Computed values

Si$_{2}$H$_{4}$O$_{2}$SSe (space group Pc); r²SCAN+rVV10; crystallographic density D$_{x}$ 2.404 g cm⁻³; average nearest-neighbour interatomic distance 1.592 angstrom; lattice parameter along the a axis 5.597 angstrom; unit cell dimension b 6.159 angstrom; unit-cell parameter c 8.531 angstrom; ∠(a, c) of the conventional cell 107.4 deg